Simulation summary

We ran r²SCAN+rVV10 and r²SCAN on wurtz-kesterite Ag<sub>2</sub>CdS<sub>4</sub>Sn (remark: signs depend on the cell's orientation) and found that its piezoelectric tensor component e<sub>11</sub> is 0.47 C/m², its piezoelectric tensor component e<sub>12</sub> is -0.27 C/m², its piezoelectric tensor component e<sub>13</sub> is -0.27 C/m², its piezoelectric tensor component e<sub>15</sub> is 0.02 C/m², its piezoelectric tensor component e<sub>24</sub> is -0.01 C/m² and its piezoelectric tensor component e<sub>26</sub> is -0.22 C/m². When electrons in stannite-type Ag<sub>2</sub>S<sub>4</sub>SnZn is calculated with HSE06 with spin–orbit coupling, the S at carrier concentration 1e+18 cm⁻³ and T = 900 K is -430 μV/K, the S at carrier concentration 1e+19 cm⁻³ and T = 900 K is -239 μV/K and the S at carrier concentration 1e+20 cm⁻³ and T = 900 K is -93 μV/K. We ran r2SCAN on CsClO3 (R3m) and found that its band center of the strongest IR absorption is 949 cm^-1, its I<sub>IR</sub> of the strongest band is 1272 km/mol, its combined IR intensity of all vibrational modes is 1563 km/mol and its ω<sub>LO</sub>,max is 1016 cm^-1. We ran r²SCAN+rVV10 on InSb2S4Cl (C2/m) (at 300 K) and found that its a-axis lattice thermal conductivity of a single 100 nm grain is 0.84 W/m-K, its phonon thermal conductivity in the b direction inside one 100 nm grain is 2.1 W/m-K and its c-axis κ<sub>ph</sub> within one 100 nm crystallite is 0.48 W/m-K. When Cu<sub>3</sub>MgScSe<sub>4</sub> (P-43m) is calculated with r2SCAN (remark: signs depend on the cell's orientation), the ionic contribution to the Pockels coefficient r<sub>41</sub> is -0.42 pm/V. When electrons in F<sub>5</sub>H<sub>4</sub>K (I4<sub>1</sub>/a) is calculated with HSE06 with spin–orbit coupling, the S at carrier concentration 1e+18 cm⁻³ and T = 900 K is -577 μV/K, the S at carrier concentration 1e+19 cm⁻³ and T = 900 K is -380 μV/K and the S at carrier concentration 1e+20 cm⁻³ and T = 900 K is -191 μV/K. When holes in O<sub>3</sub>PbZr (Pnma) is calculated with HSE06 with spin–orbit coupling, the S at carrier concentration 1e+18 cm⁻³ and T = 900 K is 720 μV/K, the S at carrier concentration 1e+19 cm⁻³ and T = 900 K is 522 μV/K, the S at carrier concentration 1e+20 cm⁻³ and T = 900 K is 325 μV/K and the S at carrier concentration 1e+21 cm⁻³ and T = 900 K is 144 μV/K. When electrons in SnNbF7 (P21/m) is calculated with HSE06 with spin–orbit coupling (remark: The electrons are so heavy that they may hop rather than move in bands, which the calculation assumes), the maximum power factor divided by relaxation time at room temperature is 9.4 ×10¹⁰ W/(m K² s), the maximum power factor divided by relaxation time at 600 K is 11 ×10¹⁰ W/(m K² s) and the maximum power factor divided by relaxation time at 900 K is 8.7 ×10¹⁰ W/(m K² s).